When Si3CO8 (C2, #5) is calculated with DFT-r2SCAN, the a-axis lattice constant is 7.026 Å, the b is 11.16 Å, the length of lattice vector c is 4.646 Å, the mass per unit volume is 2.211 g/cm³, the avg. NN distance rNN is 1.520 Å and the angle between the a and c axes of the conventional cell is 112.4 deg. We ran DFT-HSE06 on Pb4CdTe5 (I4/mmm, #139) (-2% biaxial strain in the (001) plane) and found that its a-axis lattice constant is 4.475 Å, its length of lattice vector c is 32.08 Å, its mass per unit volume is 8.161 g/cm³, its avg. NN distance rNN is 3.117 Å, its d_min(Cd–first shell) is 3.027 Å and its maximum first-shell Cd–neighbour separation r_max is 3.165 Å. When UCoP2 (P4/nmm, #129) (+3% uniaxial strain along [001]) is calculated with DFT-PBEsol, the a-axis lattice constant is 3.611 Å, the mass per unit volume is 9.771 g/cm³, the avg. NN distance rNN is 2.456 Å, the d_min(U–first shell) is 2.808 Å, the maximum first-shell U–neighbour separation r_max is 3.066 Å and the average strain perpendicular to the loading direction is -0.965 %. When Cr2Ir (Cmcm, #63) (-3% biaxial strain in the (001) plane) is calculated with DFT-r2SCAN, the a-axis lattice constant is 2.589 Å, the b is 13.35 Å, the length of lattice vector c is 4.252 Å, the mass per unit volume is 13.39 g/cm³, the avg. NN distance rNN is 2.552 Å and the d_min(Cr–first shell) is 2.536 Å. When Cd3ZnS3Te (P3m1, #156) (at 2 GPa) is calculated with DFT-HSE06, the a-axis lattice constant is 4.135 Å, the length of lattice vector c is 13.72 Å, the mass per unit volume is 5.121 g/cm³, the avg. NN distance rNN is 2.489 Å, the d_min(Cd–first shell) is 2.503 Å and the maximum first-shell Cd–neighbour separation r_max is 2.783 Å. When Pb5Sn2Se2Te5 (R3m, #160) is calculated with DFT-r2SCAN, the a-axis lattice constant is 4.516 Å, the length of lattice vector c is 77.41 Å, the mass per unit volume is 7.541 g/cm³, the avg. NN distance rNN is 3.159 Å, the d_min(Sn–first shell) is 3.072 Å and the maximum first-shell Sn–neighbour separation r_max is 3.193 Å. We ran rVV10 on CH3F (P21/c) and found that its a-axis lattice constant is 3.858 Å, its b is 7.441 Å, its length of lattice vector c is 6.656 Å, its mass per unit volume is 1.288 g/cm³, its avg. NN distance rNN is 1.162 Å and its angle between the a and c axes of the conventional cell is 113.2 deg. When Pd4Cu3Ge (I4/mmm, #139) (+1.2% biaxial strain in the (001) plane) is calculated with DFT-r2SCAN, the a-axis lattice constant is 4.375 Å, the length of lattice vector c is 11.41 Å, the mass per unit volume is 10.48 g/cm³, the avg. NN distance rNN is 2.600 Å, the d_min(Ge–first shell) is 2.604 Å and the maximum first-shell Ge–neighbour separation r_max is 3.094 Å. When cubic perovskite GeTiO3 is calculated with DFT-HSE06, the a-axis lattice constant is 3.841 Å, the mass per unit volume is 4.938 g/cm³ and the avg. NN distance rNN is 2.079 Å. When Ge4RuP4 (P1) is calculated with DFT-HSE06, the a-axis lattice constant is 5.064 Å, the b is 5.758 Å, the length of lattice vector c is 6.320 Å, the mass per unit volume is 5.297 g/cm³, the avg. NN distance rNN is 2.335 Å and the d_min(P–first shell) is 2.294 Å. When NiSb4Te7 (P-3m1, #164) (at 2 GPa) is calculated with r²SCAN+rVV10, the a-axis lattice constant is 4.118 Å, the length of lattice vector c is 23.18 Å, the mass per unit volume is 7.019 g/cm³, the avg. NN distance rNN is 2.914 Å, the d_min(Te–first shell) is 2.704 Å and the maximum first-shell Te–neighbour separation r_max is 3.119 Å. When FeMnNi3 (Cmcm, #63) is calculated with DFT-r2SCAN, the a-axis lattice constant is 3.336 Å, the b is 18.62 Å, the length of lattice vector c is 3.722 Å, the mass per unit volume is 8.243 g/cm³, the avg. NN distance rNN is 2.448 Å and the d_min(Mn–first shell) is 2.499 Å.